Calculated properties

BaSi2(11-20) surface (space group P6/mmm), 10.2 Å film by GGA-PBEsol => ⟨dNN⟩ 2.724 angstrom, z_max − z_min of the slab's atomic positions 8.745 angstrom, shortest interatomic contact 2.363 angstrom